DFT results

VLa2CdO6 in R-3
functional: M06-SX
computed band gap: 3.49 eV

Tl2O2ClI in Pmm2, +3.6% biaxial strain in the (001) plane, other dimensions held
functional: r2SCAN+D3(BJ)
avg. NN distance rNN: 2.448 Å
shortest O nearest-neighbour distance: 2.257 Å
longest O–neighbour distance in the first coordination sphere: 2.397 Å

Ir2ZrCa in P4/mmm, -4.5% biaxial strain in the (001) plane
functional: DFT (r2SCAN)
lowest ω_opt(Γ) (< 0 if imaginary): 87.54 1/cm

Sn2HfGeO8 in Pmmm
functional: r2SCAN+rVV10
computed band gap: 2.05 eV

Sn3Zn8GeO16 in Cm
functional: MACE-MPA-0 (machine-learned potential)
V/N: 11.9 A^3/atom

Cu2SrMg in P6_3/mmc, on the lattice of MgLaCu2
functional: AM05+SOC
density of states within about 0.2 eV of the Fermi energy: 0.464 states/eV per atom

Al3InSb2As2 in Cm, -1.6% biaxial strain in the (010) plane
functional: PET-MAD-S 1.6+D3(BJ) (machine-learned potential)
elastic strain energy: 4.902 meV per atom
avg. in-plane stress (+ = tension): -1.857 GPa

CuRuHfSi2 in I-4m2, +2.25% biaxial strain in the (001) plane, other dimensions held
functional: SCAN
computed band gap: 0.00 eV